Simulation summary

Compound	Symmetry	Functional	Result
tetragonal Ti2Mn2RhIrGa2	P-4m2	r²SCAN	mean Bader charge (Ti) 1.35 e; mean Bader charge (Mn) 0.33 e; mean Bader charge (Rh) -1.43 e; mean Bader charge (Ir) -1.86 e; mean Bader charge (Ga) -0.04 e
tetragonal LaCoSb2	P4/nmm	r²SCAN	mean Bader charge (La) 1.51 e; mean Bader charge (Co) -0.19 e; mean Bader charge (Sb) -0.66 e
orthorhombic Sr2Si	-	r²SCAN	mean Bader charge (Sr) 1.26 e; mean Bader charge (Si) -2.53 e
triclinic Rb4PdP2S8	P-1	r²SCAN+rVV10	mean Bader charge (Rb) 0.83 e; mean Bader charge (Pd) 0.34 e; mean Bader charge (P) 1.64 e; mean Bader charge (S) -0.87 e